First-principles data

When GeNbSi2Ta2Ti3 (No. 38) is calculated with r2SCAN meta-GGA, the bulk modulus is 182 GPa.

We ran PET-OMat-S (machine-learned potential) on Mn2Fe3 (C2/m) and found that its formation energy is 0.06 eV/atom.